## YGeBi in Cmcm, Va$_{\mathrm{Y}}^{0}$, 30-atom cell, from the pure elements
DFT (PBEsol) results
remark: doubtful
formation energy E$_{f}$: 3.37 eV

## Ga4N2PAs in Pm, Mg substituting for Ga (site 1 of 4), 1 in 16
HSE06 hybrid DFT results
remark: doubtful: it includes the strain energy of another functional's geometry
substitutional energy: 0.40 eV

## hcp Ag in P63/mmc, Cu substituting for Ag, 1 in 36
HSE03 results
density of states within about 0.4 eV of the Fermi energy: 0.247 states/eV per atom

## SnGe3 in R3m, P substituting for Ge (next to 4 Ge), 16.7% P
r2SCAN meta-GGA results
density of states within about 0.4 eV of the Fermi energy: 0.164 states/eV per atom